Calculated properties

Q: What does r²SCAN give for the Nd-Pt-Ga compound NdPtGa (Pnma, No. 62)?
A: The nearest neighbours (Pt–Ga) is 2.63 Å and the nearest neighbours (Nd–Pt) is 2.98 Å.

Task: estimate the r2SCAN + SOC result for RaPtO3 (radium platinum oxide) (P63mc, No. 186).
Answer: valence spin splitting 24 meV and conduction spin splitting 1 meV